With r2SCAN on r2SCAN+rVV10 geometries, we obtain for a free-standing (011) slab of polar orthorhombic (Pca21) HfO₂ with 12 cation layers (polar axis c, bare) (remark: not checked against measurements; it may have no barrier to the lower form; only metastable) a difference in vacuum energy level, positively poled face minus negatively poled face of -3.52 eV.

With r2SCAN on r2SCAN+rVV10 geometries, we obtain for a free-standing (111) slab of polar orthorhombic (Pca21) Hf₀.₅Zr₀.₅O₂ with 5 cation layers (polar axis c, Hf and Zr in alternate planes, with 2 × (F⁻ added on the positive face and O replaced by F on the negative face) per 45 Å² cell) (remark: not checked against measurements) a difference in vacuum energy level, positively poled face minus negatively poled face of 0.10 eV.